According to r²SCAN+rVV10, a perovskite SrZrO3 supercell of 8 formula units with 2 O replaced by N and another 1 O removed (lowest arrangement found, stress-free, space group P1) (remark: not checked against measurements) has a share of O in the conduction band edge of 0.22 and a share of N in the conduction band edge of 0.10.